{"formula": "Ba(N3)Cl", "sg": "P21/m", "xc": "r²SCAN+rVV10", "crystal density [g/cc]": 3.76, "energy above the convex hull of competing phases [meV/atom]": 6, "E_coh [eV per atom]": 4.73}
{"formula": "In₅Sb", "sg": "Cmmm, orthorhombic", "xc": "r²SCAN+rVV10", "crystal density [g/cc]": 7.10, "E_coh [eV per atom]": 2.68, "DOS(EF) [per eV per atom]": 0.454}
{"formula": "CdI", "sg": "P3̄m1, trigonal", "xc": "optB86b-vdW", "crystal density [g/cc]": 5.32, "energy above the convex hull of competing phases [meV/atom]": 45}
{"formula": "LiMoP", "sg": "F-43m", "xc": "r²SCAN", "crystal density [g/cc]": 5.02, "energy above the convex hull of competing phases [meV/atom]": 399, "E_coh [eV per atom]": 3.80, "DOS(EF) [per eV per atom]": 0.66}
{"formula": "beta-BFe", "xc": "r²SCAN", "crystal density [g/cc]": 6.81, "energy above the convex hull of competing phases [meV/atom]": 20, "DOS(EF) [per eV per atom]": 0.42, "experiment": "density = 6.71 g/cm³ (X-ray density)"}
{"formula": "Cl₂Ir₃Y₄", "sg": "I4/mmm, tetragonal", "xc": "r²SCAN+rVV10", "crystal density [g/cc]": 8.91, "E_coh [eV per atom]": 6.08, "DOS(EF) [per eV per atom]": 0.331}
{"formula": "CsHgScSe₃", "sg": "Cmcm, orthorhombic", "xc": "r²SCAN+rVV10", "crystal density [g/cc]": 5.86, "energy above the convex hull of competing phases [meV/atom]": 33, "E_coh [eV per atom]": 3.63}
{"formula": "CuRbS", "sg": "Pnma, orthorhombic", "xc": "r²SCAN+rVV10", "crystal density [g/cc]": 3.15, "E_coh [eV per atom]": 3.51}
{"formula": "CaGeLiPd", "sg": "Pnma, orthorhombic", "xc": "r²SCAN", "crystal density [g/cc]": 4.41, "energy above the convex hull of competing phases [meV/atom]": 126, "E_coh [eV per atom]": 3.47, "DOS(EF) [per eV per atom]": 0.42}
{"formula": "RbSc₅Te₈", "sg": "C2/m, monoclinic", "xc": "r²SCAN+rVV10", "crystal density [g/cc]": 5.03, "energy above the convex hull of competing phases [meV/atom]": -17, "E_coh [eV per atom]": 4.46}
{"formula": "AlF₆Li₃", "sg": "R3, rhombohedral", "xc": "r²SCAN", "crystal density [g/cc]": 2.92, "E_coh [eV per atom]": 4.83}
{"formula": "vacancy-ordered double perovskite Br₆Cs₂Hf", "sg": "Fm3̄m, cubic", "xc": "r²SCAN+rVV10", "crystal density [g/cc]": 4.92, "energy above the convex hull of competing phases [meV/atom]": -103, "E_coh [eV per atom]": 3.83}